formula, space group, system, method, remark, result
bare Cu(111), -, "reaction Hf(NMe2)4 → C8H23HfN4* + H* (by C-H scission; Hf(NMe2)4 = tetrakis(dimethylamido)hafnium) at a full inhibitor layer of acetic acid (bound by AcOH → C2H3O2* + ½ H2; 6.7 per nm²), less one molecule per cell,, 1.48 nm² cell, gas at 10 Pa", transition-state theory on optB88-vdW//r2SCAN+rVV10, not checked against measurements; with estimated vibrations, "Ea(from adsorbed state, 250 °C) in the Arrhenius rate law 1.14 eV; base-10 logarithm of the unimolecular rate constant from the adsorbed state in s⁻¹ at 250 °C -1.0; log10 of the reactive uptake coefficient at 250 °C -11.8"
amorphous Al2O3 with 7.2 OH per nm², -, "reaction HfCp(OMe)3 → Hf(C5H5)(OMe)2* + OMe* (HfCp(OMe)3 = (cyclopentadienyl)trimethoxohafnium), 1.11 nm² cell, gas at 10 Pa", transition-state theory on ωB97M-V//r2SCAN+rVV10, "r2SCAN+rVV10 missed its lab check on sticking probabilities; a lower path may exist; crowded by its periodic images; one patch of a glass that a learned potential made; the product can fall back, so it assumes a further step that takes 1 s; the slab has a lower form; with estimated vibrations", "lg(r_net / s⁻¹) per site, competing pathways excluded, T = 150 °C -1.3; lg(r_net / s⁻¹) per site, competing pathways excluded, T = 250 °C -1.2; lg(r_net / s⁻¹) per site, competing pathways excluded, T = 350 °C -3.5; lg(r_net / s⁻¹) per site, competing pathways excluded, T = 450 °C -5.6"
4H-SiC, P63mc, "W replacing Si (WSi), Si_k site, net magnetic moment 0 μB when the charge is +2 and 1 μB when it is +1", DD-r2SCAN, such values missed their lab check, "vertical transition energy for radiative electron capture, initial charge state +2 2.03 eV; vertical photoionisation energy for electron release from charge state +1 2.71 eV; vertical luminescence energy for valence-band hole capture, initial defect charge +1 0.79 eV; vertical optical ionization energy, hole to the valence band, initial charge state +2 1.47 eV"
SiF4 adsorbed on Ru(0001) precovered with 1 ML H in fcc hollows, -, "adsorbed without dissociation, 0.99/nm²", r2SCAN+rVV10, -, "Bader charge on the adsorbate (net, positive for electron loss) -0.03 e; ΔWF on adsorption -0.03 eV"
elementary step Al(CH2CHCH2)(C2H5)2* → Al(CH2CHCH2)(C2H5)* + C2H5* on CoAl(110) with mixed Al/Co termination, -, -, optB88-vdW//rev-vdW-DF2, "the same calculation in rev-vdW-DF2 missed its lab check; close to its periodic image, so may depend on the cell's size; the barrier may be far too high, as the path may not begin at the reactant's lowest pose; the path may not begin at the reactant's pose", "apparent activation barrier, referenced to the gas-phase reactant -2.29 eV"
amorphous Ga-Zn oxide (Ga:Zn = 1:5), -, "O vacancy (charge +1; the missing O was bonded to 1 Ga and 3 Zn; nearest metals Ga at 1.7 Å, Zn at 1.9 Å, Zn at 2.5 Å, Zn at 2.7 Å and Ga at 3.2 Å)", LAK on r2SCAN geometries, not checked against measurements; a learned potential made the glass; this form is never the stable one in HSE06, "standard deviation of the full EPR spectrum due to In, Ga and H hyperfine splittings 83.9 mT; rms width of the whole ESR spectrum from In, Ga and H hyperfine coupling with the dominant nucleus omitted 1.1 mT; participation ratio (PR) of the spin density as a fraction of a roughly 150-atom cell 0.042"
the gas-phase ion-pair formation e⁻ + SnOBr2 → SnOBr⁺ (rearranged) + Br⁻ + e⁻, -, -, B2GP-PLYP-D3(BJ)//ωB97X-D3(BJ), not checked against measurements, thermodynamic threshold energy at 0 K 7.44 eV
the D023 Al3Zr(114) / 7 atomic planes of N-terminated rock-salt TiN(111) / D023 Al3Zr(114) junction, -, "listed from the bottom up, matched at 1:8:1 surface cells, strained by up to 3.6%, close-packed rows parallel, the two leads aligned", r2SCAN + Landauer transport, this method missed its lab check on sharp joins of pure metals; an idealized interface, resistance–area product (RA) 3.77 fΩ m²; mean electron reflectivity 58.6 %; Landauer conductance divided by cross-sectional area 0.1555 ×10¹⁵ S/m²
Ge, -, "substitutional Au dopant (AuGe), charge state -1, free-carrier scattering neglected", r2SCAN + T-matrix and Boltzmann transport, "this method missed its lab check on dopants that give free carriers; rough, as its electronic state depends on the k-points; sensitive to a small gap between the defect's levels", defect density threshold for 10% suppression of κph at T = 300 K 1.8e+18 cm⁻³; defect density threshold for 50% suppression of κph at T = 300 K 4e+19 cm⁻³
gaseous AlMe(OSiMe3), -, name: methyl(trimethylsiloxo)aluminium, B2GP-PLYP-D3(BJ)//ωB97X-D3(BJ), not checked against measurements, vertical ionization potential 7.15 eV; adiabatic ionization energy (rearranged cation) 6.21 eV; electron affinity (vertical) 0.74 eV; adiabatic electron affinity Eea 1.07 eV; anion vertical electron detachment energy (VEDE) 1.42 eV
"w-Al0.67Sc0.33N(0001) capacitor (Pt(111) electrodes, shorted, V = 0)", -, "8 cation planes thick, ordered alloy with zigzag chains of the rarer cation, fcc Pt strained to fit the film, abrupt single-domain model, with 1/3 N added for each outermost cation at its top interface, polarized toward the top interface", PBEsol on r2SCAN+rVV10 geometries, the same calculation in HSE06 missed its lab check, electron SBH at the interface on the tail side of the polarization vector 1.50 eV; n-type Schottky barrier with polarisation pointing towards the interface 1.85 eV; EF − EV at the interface that the polarisation points away from 1.32 eV; Φp (P pointing toward the interface) 0.97 eV
cubic TiC, -, "B interstitial (B_i), in the energetically most favorable arrangement on its migration route", r²SCAN, not checked against measurements, "one third of the trace of the isotropic elastic dipole tensor, Tr(P)/3 (positive if the defect expands the lattice) 10.9 eV"
Si–O bond cleavage in Si(OH)3-OSi(OH)F2 (a cluster model of SiO2) by HF together with H3O⁺ in aqueous solution, -, "3 more waters included explicitly, 1 mol dm⁻³ etchant with its components already associated, proceeds associatively", r2SCAN-D4/SMD//B3LYP-D4, this method missed its lab check, "Gibbs free energy of the reactant complex relative to the separated reactants at 25 °C 17.7 kJ/mol; ΔG_TS1 vs. isolated reactants (Si–F bond making plus 2 H transfers, T = 25 °C) 53.0 kJ/mol; ΔG(INT1, adduct) at 25 °C relative to separated reactants 12.2 kJ/mol; G_rel of intermediate 2 (adduct, 25 °C, reference: reactants at infinite separation) 22.1 kJ/mol; TS3 free energy vs. free reactants (H transfer with Si-O bond rupture, 25 °C) 34.4 kJ/mol; Gibbs free energy of the product complex relative to the separated reactants at 25 °C 2.3 kJ/mol"
AlCl2I/NiAl(110) with mixed Al/Ni termination, -, -, rev-vdW-DF2, "this method missed its lab check on binding energies; a pose with a barely broken bond is lower; some starts fell apart, so it may be short-lived", Gibbs adsorption energy within the harmonic approximation at 200 °C and 10 Pa -0.53 eV; Gibbs adsorption energy within the harmonic approximation at 300 °C and 10 Pa -0.27 eV; Gibbs adsorption energy within the harmonic approximation at 400 °C and 10 Pa -0.02 eV
In2O3 in the amorphous phase, -, "O atom (bonded to 4 In; to 3 In without the defect; 3.78 Å from the defect) at an O vacancy holding two H (charge 0; as two H on metals; the missing O was bonded to 4 In; nearest metals In at 1.8 Å, In at 2.4 Å, In at 2.5 Å, In at 3.1 Å and In at 3.7 Å)", HSE06 on r2SCAN geometries, such values missed their lab check; a learned potential made the glass, ¹⁷O NMR quadrupolar coupling parameter C_Q -1.81 MHz
OH-terminated amorphous Ta2O5 (4.7 OH nm⁻²), -, "reaction MoO2Br2 → MoO2Br* + Br*, in-plane cell area 1.27 nm²", rev-vdW-DF2//r2SCAN+rVV10, r2SCAN+rVV10 missed its lab check on barriers; a higher saddle may lie on the way; one patch of a glass that a learned potential made; other bonds change too; the saddle may be that of another motion; the slab has a lower form, saddle-point energy relative to the isolated reactants -1.23 eV
bare (100) face of TiN, -, "reaction Ru(C6H6)(chd) → Ru(chd)* + C6H6* (Ru(C6H6)(chd) = (benzene)(1,3-cyclohexadiene)ruthenium) at a full inhibitor layer of acetic acid (bound by AcOH → C2H3O2* + ½ H2; 5.6 per nm²), surface cell area 1.78 nm², p = 10 Pa", transition-state theory on rev-vdW-DF2//r2SCAN+rVV10, "not checked against measurements; from a constrained structure, not a true saddle; with estimated vibrations", base-10 logarithm of the unimolecular rate constant from the adsorbed state in s⁻¹ at 250 °C -47.7
Nb5Ba2O9, P4/mmm, geometry optimized at the r²SCAN level, r2SCAN + Boltzmann transport with a constant mean free path, this method missed its lab check; so anisotropic that a polycrystal's value can lie far from the mean, apparent carrier density 1/(e·abs(⟨RH⟩)) at 295 K 1.86 ×10²² cm⁻³; ratio of Hall mobility to mean free path (in nm) at 295 K 1.11 cm²/(V s)
Si3≡Si• dangling bond near the HfO2/Si(001) interface, -, "0.6 Å into the Si from interface 1, the upper (001) face of Si against HfO2, total charge 0, reaction: among the atoms of Si• + HF, a step that breaks Si-Si, Hf-F and O-H and forms Si-F, Si-H and O-Hf", HISS, one path at one site in one model; an end point may not be fully relaxed; the path dips below its end; not checked against measurements, final-state energy relative to the isolated neutral dangling bond and gas-phase HF -0.93 eV
isolated system of one neutral hydrogen atom and one neutral sodium atom, -, "state: lowest found, energy reference: free atoms", scalar-relativistic LDA, not checked against measurements, interaction energy at a separation of 0.6 Å 20.28 eV; interaction energy at a separation of 0.7 Å 13.45 eV; interaction energy at a separation of 0.8 Å 9.016 eV; interaction energy at a separation of 0.9 Å 5.823 eV; interaction energy at a separation of 1 Å 3.443 eV; interaction energy at a separation of 1.1 Å 1.674 eV
F on O's site in amorphous In-Ga oxide (In:Ga = 1:1), -, "at an O site originally bonded to Ga at 1.82 Å, In at 2.03 Å, Ga at 2.11 Å", HSE, "a learned potential made the glass; not checked against measurements; one site in one model; the ion has left its site, so it's more like an interstitial near a neutral vacancy; includes a lasting rearrangement of the glass", transition level ε(-1/+1) measured down from the CBM -0.52 eV
gas-phase reaction SiCl4(py) → SiCl4 + pyridine, -, py: pyridine, CCSD(T)//PBE0-D3(BJ), not checked against measurements; a ligand is only loosely held, bond dissociation enthalpy at 298 K 12.0 kJ/mol
clean (010) facet of β-Ga2O3, -, "top Ga atom (originally bonded to 3 O) carrying 2 hfac (the surface has 2 H on its O atoms), 1.37 nm² slab cell", r2SCAN+rVV10, "a state may be metastable; crowded by its periodic images; the surface is metastable, as it has a lower form", Bader charge q of the gallium atom 2.05 e; sum of the Bader charges of the ligands -1.45 e; outward relaxation of the Ga atom 1.79 Å; bond length from the Ga atom to its nearest bonded surface atom 1.87 Å; remaining back-bond count of the Ga atom to the surface 2
an N dangling bond (backed by two Si and one Ga) near the interface of Si3N4 on the polar faces of Al0.25Ga0.75N, -, "1.4 Å into the amorphous Si3N4 from interface 1, the metal face, (0001), of Al0.25Ga0.75N against Si3N4, total charge 0, reaction: N• + H2 → N-H + H", r²SCAN, one path at one site in one model; not checked against measurements, "forward activation energy 0.55 eV; reverse energy barrier 0.37 eV; reaction energy, ΔE 0.18 eV"